First-principles data

At the r²SCAN+D3(BJ) level, monoclinic Sb4O4SeS (space group Pm, #6) (remark: doubtful: the cell and its end members may not have kept one structure) shows a mixing enthalpy with respect to P21/m Sb2O2S and P21/m Sb2O2Se of 0.809 meV per atom.